Computed values

1. copper in Fm-3m, cubic, Al-Mn complex formed by replacing two Cu atoms with one Al and one Mn, 4.40 Å pair in a 108-site cell, parent sites 4.37 Å apart, 2 host atoms common to both first shells: r2SCAN change in relaxation volume upon pair formation -0.2 Å³, maximum host-atom displacement 0.04 Å, Bader charge on Al 1.76 e, d_min(Al-Cu) 2.54 Å, off-center displacement of Al 0.01 Å, Bader charge on Mn 0.72 e